Calculated properties

Ag₆Cr₂O₈BrCl (space group P4mm) | PET-MAD-S 1.6 (machine-learned potential) (remark: doubtful: the cell and its end members may not have kept one structure) | energy of mixing from Ag3CrO4Cl and Ag3CrO4Br in the P4/nmm structure 0.353 meV/atom